DFT results

formula  symmetry  system  functional  remark  result  experiment
monoclinic Ga2 Pd6 Sc1  C2/m, No. 12  -  DFT (PBEsol)  -  K_0 165 GPa  -
monoclinic Cu2 In2 Sb1(100) surface  C2/m, No. 12  8.6 Å film  DFT (PBEsol)  -  work function Φ 4.04 eV  -
NaFeSe2O8  C2/m  Cl substituting for O (site 3 of 3), 1 in 24  r2SCAN meta-GGA  -  a-axis lattice constant 8.338 Å; length of lattice vector b 5.591 Å; unit-cell parameter c 7.284 Å; d_avg (doped site to nearest atom) 2.206 Å; atomic volume change ΔΩ/Ω_0 5.924 %  -
triclinic Ba2 La1 O6 Ru1  P-1, No. 2  lutetium substituting for barium (LuBa), 25% Lu  PBE0  not the ground state  net spin magnetisation per cell 5 μ_B; max. atomic spin moment m_s 2.170 μ_B  -
monoclinic Ga1 N6 Sc5  C2/m, No. 12  -  DFT (PBEsol)  -  volume 10.9 Å³/atom  -
monoclinic Al8 Mo2 W1  C2/m, No. 12  -  DFT (PBEsol)  -  lowest optical-branch frequency at the BZ center (negative for an imaginary mode) 124.1 1/cm  -
orthorhombic Cu2 S4 Si1 Zn1  Pmn21, No. 31  antimony substituting for silicon (SbSi), 1 in 4  GW (G0W0 from HSE06)  -  computed largest spacing between adjacent energy levels near the Fermi level 1.105 eV; computed gap between the highest occupied and lowest unoccupied levels 1.000 eV  undoped Cu2 S4 Si1 Zn1 (wurtz-stannite, Pmn21): band gap 2.97 eV (300 K, indirect)
tetragonal C4 Co1 Hg1 N4 Se4  I-4, No. 82  -  PBEsol+SOC  -  max. atomic spin moment m_s 2.415 μ_B; maximum absolute m_orb over all atomic sites 0.149 μ_B  -
monoclinic Ag2 Cr1 Ga1 O4  C2/m, No. 12  neutral oxygen vacancy defect (VO) (next to 1 Ag and 3 Ga), 32-atom cell  HSE06 hybrid DFT  -  computed largest spacing between adjacent energy levels near the Fermi level 1.780 eV; computed gap between the highest occupied and lowest unoccupied levels 1.780 eV; net spin magnetisation per cell 0.000 μ_B; max. atomic spin moment m_s 2.604 μ_B  -
orthorhombic Ag2 Cu3 Pt1(110) surface  Pmmm, No. 47  4.4 Å film  HSE06 hybrid DFT  doubtful  work function Φ 4.84 eV  -
orthorhombic Au1 In1 Sr1(010) surface  Pnma, No. 62  9.5 Å film  PET-OMat-S (machine-learned potential)  -  specific surface energy 0.61 J/m^2  -
cobaltite (CoAsS)  -  (010) slab, 11.0 Å film  r2SCAN+rVV10  -  computed band-gap energy 0.29 eV  bulk CoAsS (cobaltite, Pca21): band gap 0.6 eV (298 K)
monoclinic Li2 Nb1 O3  C2/m, No. 12  -  r2SCAN meta-GGA  -  formation energy from the elements -2.55 eV per atom  -
trigonal I6 K1 Mn1 Sb1(11-20) surface  P312, No. 149  7.6 Å film  HISS  -  computed band-gap energy 3.52 eV  -
A15 V3Sb  Pm-3n  Sn substituting for Sb, 1 in 8  optB88-vdW  -  mean density of states in a window of roughly ±0.4 eV centred on E_F 0.997 states/eV per atom  -
orthorhombic N4 Ta1 Ti7  Imma, No. 74  middle pair  r2SCAN meta-GGA  doubtful  pairwise interaction energy ΔE_int (positive = repulsive) 0.060 eV  -
orthorhombic Cd1 Cu2 S4 Si1  Pmn21, No. 31  yttrium substituting for cadmium (YCd), 1 in 4  DFT (PBEsol)  doubtful: the moment doesn't fit the electron count, so bands are partly filled on this k-mesh  net spin magnetisation per cell 0.778 μ_B; max. atomic spin moment m_s 0.170 μ_B  -
monoclinic Al7 As6 P1  Cm, No. 8  silicon substituting for arsenic (SiAs) (site 6 of 6), 1 in 18  DFT (PBEsol)  -  computed largest spacing between adjacent energy levels near the Fermi level 1.173 eV; computed gap between the highest occupied and lowest unoccupied levels 0.000 eV  -
hexagonal Mg1 Rh2  P63/mmc, No. 194  -  rev-vdW-DF2  doubtful: it includes the strain energy of another functional's geometry  formation energy from the elements -0.22 eV per atom  -
tetragonal Cu1 Ni2 Zr1  I4/mmm, No. 139  neutral zirconium-on-nickel antisite defect (ZrNi), 32-atom cell  DFT (PBEsol)  -  mean density of states in a window of roughly ±0.4 eV centred on E_F 0.548 states/eV per atom  -
orthorhombic C4 Hf1 Nb3  Cmmm, No. 65  titanium substituting for niobium (TiNb) (site 1 of 2), 1 in 12  r2SCAN+D3(BJ)  -  mean density of states in a window of roughly ±0.4 eV centred on E_F 0.312 states/eV per atom  -
ZnS2C2O6F6  R-3  -  r2SCAN+D3(BJ)  -  computed lowest direct bandgap 6.931 eV  -
ZrAgAl  P63/mmc  (11-20) surface, 4.5 Å film  HSE06 hybrid DFT  -  mean density of states in a window of roughly ±0.2 eV centred on E_F 0.686 states/eV per atom  -
tetragonal N5 Nb1 Y4(100) surface  I4, No. 79  11.2 Å film  HSE12s+SOC  doubtful: it includes the strain energy of another functional's geometry  specific surface energy 1.62 J/m^2  -
rhombohedral Ca2 Ga1 Mg3  R-3m, No. 166  neutral gallium-on-magnesium antisite defect (GaMg), 24-atom cell  r2SCAN meta-GGA  -  mean density of states in a window of roughly ±0.4 eV centred on E_F 0.536 states/eV per atom  -
tetragonal Hf2 Ni1 Ta1(110) surface  P4/mmm, No. 123  13.2 Å film  r2SCAN+rVV10  -  work function Φ 4.28 eV  -
monoclinic Ga8 Se5 Te3  Cm, No. 8  free-standing 2D crystal, 1 layer  rVV10  -  cleaving energy 0.33 J/m^2  -
1T-PtS2  P-3m1  Co substituting for Pt, 16.7% Co  DFT-LDA  doubtful  net spin magnetisation per cell 0.000 μ_B; max. atomic spin moment m_s 0.000 μ_B  -
tetragonal B1 P1 Se4  I-4, No. 82  -  TM  -  volume 22.2 Å³/atom  -
monoclinic Fe2 Ni1 Se4(001) surface  C2/m, No. 12  5.2 Å film  DFT (PBEsol)  -  magnetization M 0.04 Bohr magnetons per atom  -
monoclinic Al4 As3 Ga1 P2  Cm, No. 8  indium substituting for aluminum (InAl) (site 3 of 4), 1 in 12  DFT-LDA  doubtful: it includes the strain energy of another functional's geometry  substitution energy 0.68 eV  -
rhombohedral Lu6 O12 Ru1  R-3, No. 148  neutral interstitial fluorine (F_i), 38-atom cell  HSE12s  -  net spin magnetisation per cell 5 μ_B; max. atomic spin moment m_s 2.023 μ_B  -